DFT results

[DFT-r2SCAN] trigonal Mg19Zn8N18 (space group P31m): mean atomic volume = 12.2 Å³ per atom
[DFT-r2SCAN] Sr4Ir6O19 (space group I23): mean atomic volume = 13.8 Å³ per atom